MnFe2 [Fmmm] was studied in GGA-PBEsol, where its DOS near EF (about ±0.4 eV) equals 1.247 states/eV per atom, its spin polarization around the Fermi energy equals 39.97 % and its largest local spin magnetic moment μ_spin equals 2.056 μB.
Within WC, MoPdPt [#67] (superlattice with a 2 + 2 repeat) is found to have a DOS near EF (about ±0.4 eV) of 0.754 states/eV per atom.
SrLiIn2Sn [I4mm] was studied in r2SCAN+SOC, where its DOS near EF (about ±0.4 eV) equals 0.189 states/eV per atom.
Within r2SCAN+SOC, CaIrPtGe₂ [#129] is found to have a DOS near EF (about ±0.4 eV) of 0.355 states/eV per atom.
Mo₂SiP [#14] (superlattice with a 2 + 2 repeat) was studied in r²SCAN (remark: doubtful: the average over energy may be far from the value at the Fermi level itself, and can even change the other way), where its DOS near EF (about ±0.4 eV) equals 0.498 states/eV per atom.
LaFeGe3 [I4mm] was studied in GGA-PBEsol, where its DOS near EF (about ±0.4 eV) equals 0.505 states/eV per atom.
Within v2-sregTM, CaCoSi [#129] is found to have a DOS near EF (about ±0.4 eV) of 0.578 states/eV per atom.
Within r2SCAN-L, D019 Ni₃Sn is found to have a DOS near EF (about ±0.4 eV) of 0.823 states/eV per atom.